phosgenite-type Pb2CO3Br2, substitutional chlorine impurity at the bromine site (13-fold site), sublattice concentration 1/8 | SCAN (remark: doubtful: it includes the strain energy of another functional's geometry) | ΔE_sub -0.28 eV
ScAlSe3 (space group P3m1), substitutional tin impurity at the aluminum site, sublattice concentration 1/7 | PET-OMat-S+D3(BJ) (machine-learned potential) | ΔE_sub 1.70 eV
KO3Br (space group R3m), substitutional sodium impurity at the potassium site, sublattice concentration 1/7 | SevenNet-l3i5 (machine-learned potential) | ΔE_sub 0.57 eV
MgSn4GeO6 (space group Pmm2), substitutional fluorine impurity at the oxygen site (next to 2 Mg), sublattice concentration 1/12 | optB88-vdW (remark: doubtful: it includes the strain energy of another functional's geometry) | ΔE_sub -0.70 eV
BaMg2Bi2 (space group P-3m1), substitutional potassium impurity at the barium site, sublattice concentration 1/6 | PET-OMat-S (machine-learned potential) | ΔE_sub 1.36 eV
In3GaP2As2 (space group P-4m2), substitutional tin impurity at the gallium site, sublattice concentration 1/4 | rev-vdW-DF2 (remark: doubtful: it includes the strain energy of another functional's geometry) | ΔE_sub 0.91 eV
CdHg2ZnTe4 (space group I-4), substitutional indium impurity at the cadmium site, sublattice concentration 1/4 | PET-OMAD-S (machine-learned potential) | ΔE_sub 0.19 eV
Cs2ClBr (space group P4/mmm), substitutional selenium impurity at the chlorine site, sublattice concentration 1/8 | PBEsol | ΔE_sub 3.28 eV
WMoS2Se2 (space group P-6m2), substitutional scandium impurity at the tungsten site, sublattice concentration 1/4 | r2SCAN+rVV10 | ΔE_sub -0.45 eV
rock-salt TiN (space group Fm-3m), In substituting for Ti, 1 in 16 | r2SCAN (remark: doubtful: it includes the strain energy of another functional's geometry) | ΔE_sub 5.75 eV
HfZr3C4 (space group Cmmm), substitutional yttrium impurity at the hafnium site, -2.4% biaxial strain in the (110) plane, 1/4 doping | PBEsol | ΔE_sub 2.20 eV
HfNb3C2N2 (space group P-6m2), B substituting for N, 1 in 8 | r2SCAN | ΔE_sub 2.53 eV
magnesium tantalate (MgTa2O6) (space group Pmn21), substitutional phosphorus impurity at the oxygen site (site 4 of 4), sublattice concentration 1/24 | PBE (remark: doubtful: it includes the strain energy of another functional's geometry) | ΔE_sub 6.78 eV
VNbAs2Cl2 (space group P2/m), Ru substituting for Nb, 1 in 4 | MACE-MPA-0 (machine-learned potential) | ΔE_sub 1.19 eV
Hf2Zr2Si4Se3S (space group Cm), substitutional gallium impurity at the silicon site, sublattice concentration 1/16 | PET-OMat-S (machine-learned potential) | ΔE_sub 0.49 eV
indium antimonide (InSb) (space group P3m1), substitutional lead impurity at the indium site, sublattice concentration 1/18 | MACE-MPA-0+D3(BJ) (machine-learned potential) | ΔE_sub 0.73 eV
RuAl2 (space group I4/mmm), substitutional gold impurity at the ruthenium site, sublattice concentration 1/9 | PBEsol (remark: doubtful: it includes the strain energy of another functional's geometry) | ΔE_sub 1.76 eV
Sn2GeSiO8 (space group Pmmm), substitutional bismuth impurity at the tin site (site 2 of 2), sublattice concentration 1/8 | PET-OMat-S+D3(BJ) (machine-learned potential) | ΔE_sub 3.16 eV
Si3GeO8 (space group Cmmm), substitutional gallium impurity at the silicon site (site 2 of 2), sublattice concentration 1/6 | PBE+D3 (remark: doubtful: it includes the strain energy of another functional's geometry) | ΔE_sub 4.13 eV
Sc2GaAlO6 (space group R3), Zn substituting for Ga, 1 in 4 | PET-OMat-S+D3(BJ) (machine-learned potential) | ΔE_sub 2.33 eV
Pt5S2Se8 (space group P1), substitutional bismuth impurity at the platinum site (site 1 of 5), sublattice concentration 1/10 | PET-OMat-S (machine-learned potential) (remark: doubtful: it includes the strain energy of another functional's geometry) | ΔE_sub 1.25 eV
Mg2SnZn3S3Se3 (space group P31m), substitutional arsenic impurity at the selenium site, sublattice concentration 1/9 | PBE+D3(BJ) (remark: doubtful: it includes the strain energy of another functional's geometry) | ΔE_sub 1.41 eV
SnBiSbSe4, Cd substituting for Bi in a sheet, 1 in 4 | PBE (remark: doubtful: it includes the strain energy of another functional's geometry) | ΔE_sub 0.40 eV
Ga2AlAs3 (space group Imm2), substitutional bismuth impurity at the arsenic site (next to 1 Al and 3 Ga), +0.75% biaxial strain in the (001) plane, 1/15 doping | PBEsol | ΔE_sub 1.14 eV
PbCdTe2 (space group R3m), substitutional indium impurity at the cadmium site, sublattice concentration 1/7 | r2SCAN (remark: doubtful: it includes the strain energy of another functional's geometry) | ΔE_sub 0.25 eV
WSTe (space group P-6m2), As substituting for S, 1 in 8 | vdW-DF-cx (remark: doubtful: it includes the strain energy of another functional's geometry) | ΔE_sub 1.79 eV
In2GaAlO6 (space group R3), substitutional cadmium impurity at the gallium site, sublattice concentration 1/4 | PBEsol | ΔE_sub 4.10 eV
A15 trivanadium silicide (space group Pm-3n), substitutional molybdenum impurity at the vanadium site, sublattice concentration 1/24 | PBEsol | ΔE_sub -0.06 eV
In5Al2P6As (space group Imm2), substitutional mercury impurity at the aluminum site (next to 4 P), sublattice concentration 1/4 | WC (remark: doubtful: it includes the strain energy of another functional's geometry) | ΔE_sub 1.53 eV
TiMoC (space group P3m1), substitutional boron impurity at the carbon site, sublattice concentration 1/9 | vdW-DF (remark: doubtful: it includes the strain energy of another functional's geometry) | ΔE_sub 0.77 eV
Ba2ZrPbO6 (space group Fm-3m), substitutional strontium impurity at the barium site, sublattice concentration 1/8 | PBEsol | ΔE_sub 0.28 eV
RuIrO4 (space group Cmmm), substitutional phosphorus impurity at the oxygen site (next to 2 Ir and 1 Ru), -1.5% (100) epitaxial strain ({110} in tetragonal indexing), dopant fraction 1/16 | PBEsol | ΔE_sub 3.05 eV